Computed values

Se₆Si₂SnZr [C2] by r²SCAN+rVV10 => bulk modulus 30 GPa
MoO₄Rb₂ [Fd3̄m] by r2SCAN => bulk modulus 40 GPa
Cu3Au3Nb2Se8 [P-43m] by r2SCAN => bulk modulus 36 GPa
Cd₃InNi₂O₆ [C2/m] by r2SCAN => bulk modulus 163 GPa
Zn2HfSe4 [I-4] by r²SCAN+rVV10 => bulk modulus 38 GPa
AgCaI₃ [C2/m] by r2SCAN => bulk modulus 8 GPa
Mn3Fe [Pmmm] by r2SCAN => bulk modulus 83 GPa
Al₃SiSr [I4mm] by r2SCAN => bulk modulus 61 GPa